PET-OMAD-S (machine-learned potential) run on ordered Sn₀.₁₂₅Ge₀.₂₅Si₀.₆₂₅ (space group Pm), Ga incorporated on the Ge sublattice (next to 3 Si and 1 Sn), 1/8 substitution finished: substitutional energy = 0.16 eV
hybrid DFT (HSE06) run on ordered Mg₀.₂Cd₀.₂Zn₀.₆Te, (010)-oriented film, ~9 Å thick, indexed on the ordered crystal's axes, outermost Te replaced by O finished: calculated band gap = 2.01 eV
DFT (r2SCAN) run on AgAu₂(100) (space group Pnma), 5.8 Å thin film (remark: doubtful: the k-mesh, or the interpolation on it, may be too coarse) finished: WF = 4.65 eV
DFT (r2SCAN) run on Ru₂SnPbO₆ (space group R3), vanadium incorporated on the Ru sublattice (site 1 of 2), 1/6 substitution finished: density of states within about 0.4 eV of the Fermi energy = 0.371 states/eV per atom, spin polarisation in the vicinity of the Fermi level = -74.52 %, net μ_spin per cell = 5 μ_B, maximum spin magnetic moment on a single atom = 0.844 μ_B
DFT (LDA) run on MnV₂Ti (space group Immm) finished: density of states within about 0.2 eV of the Fermi energy = 1.030 states/eV per atom, average band velocity magnitude at EF = 3.090 10⁵ m/s
DFT (r2SCAN) run on ScIrO4 (space group P21/c), Co substituting for Ir, 1 in 8 (remark: doubtful: the cells may be in different spin or electronic states, so their differences needn't come from the stated change) finished: substitutional energy = -0.73 eV
DFT (PBEsol) run on NiRhMo₂(110) (space group Pmmm), 4.4 Å thin film finished: density of states within about 0.2 eV of the Fermi energy = 1.042 states/eV per atom
DFT (PBEsol) run on monoclinic LaTaO4 (space group P21/c), Sc substituting for Ta, 1 in 4 finished: net μ_spin per cell = 2 μ_B, maximum spin magnetic moment on a single atom = 0.449 μ_B
DFT (r2SCAN) run on VNa₂KO₄, (100)-oriented film, ~14 Å thick, indexed on the ordered crystal's axes finished: ionization potential (IP) = 6.43 eV
DFT (LDA) run on In₂CuAgNi₂ (space group P3m1) finished: mean atomic volume = 14.5 Å^3/atom
AM05 run on Al₂Ga₂In₃P₇ (space group R3m), neutral Ga vacancy (site 1 of 2), 42-atom supercell, elemental reference states (remark: doubtful: it includes the strain energy of another functional's geometry) finished: energy of formation = 3.25 eV
r2SCAN+D3(BJ) run on ZnLa₃N(11-20) (space group R-3c), 14.1 Å thin film (remark: doubtful: it includes the strain energy of another functional's geometry) finished: surface formation energy = 1.15 J/m²
HISS run on ordered Zr₀.₅Ti₀.₅SeTe, ultrathin sheet finished: WF = 5.04 eV
WC run on La₆NSe₃S₂ (space group C2/m) (remark: doubtful: it includes the strain energy of another functional's geometry) finished: heat of formation = -2.06 eV per atom
DFT (r2SCAN) run on Ag₂GeS₃(100) (space group Imm2), 5.7 Å thin film finished: ionization potential (IP) = 5.51 eV
mTASK run on SiTe₂ (space group P2₁/c), ultrathin sheet, 2-layer slab finished: ionization potential (IP) = 5.34 eV
DFT (PBEsol) run on Ca2Ag (space group P-62m), (10-10) surface, 14.1 Å film finished: calculated band gap = 0.00 eV
DFT (r2SCAN) run on Cs2AuCdO (space group P-1), neutral Cd vacancy, 30-atom cell, from the pure elements finished: energy of formation = 1.47 eV
hybrid DFT (HSE06) run on Au₃YCa₂ (space group Cmmm), neutral Y on the Ca site, 24-atom supercell, elemental reference states (remark: doubtful: it includes the strain energy of another functional's geometry) finished: energy of formation = -0.43 eV
hybrid DFT (HSE06) run on NbRb₂Br₂I₄ (space group C2/m), Te incorporated on the I sublattice (3-fold site), 1/16 substitution (remark: doubtful: it includes the strain energy of another functional's geometry) finished: substitutional energy = 0.58 eV
N12 run on Pt₂YCa(110) (space group Amm2), 10.0 Å thin film (remark: doubtful: it includes the strain energy of another functional's geometry) finished: surface formation energy = 0.93 J/m²
DFT (r2SCAN) run on InBr3 (space group C2/m), sheet, 1 layer finished: conduction band minimum below the vacuum level = 4.06 eV
DFT (r2SCAN) run on 2H-CuScO₂, Ir incorporated on the Cu sublattice, 1/8 substitution finished: net μ_spin per cell = 2 μ_B
r2SCAN+D3(BJ) run on ordered Hf₀.₅Zr₀.₅S₁.₂₅Se₀.₇₅ (space group P3m1), neutral S vacancy (site 2 of 5), 36-atom supercell, elemental reference states finished: energy of formation = 4.45 eV